C22H14Br2F4N6O2Zn [C2]
functional: r2SCAN+rVV10
m_e* along a: 3.3 m₀
effective mass of electrons along the crystallographic b axis: 16 m₀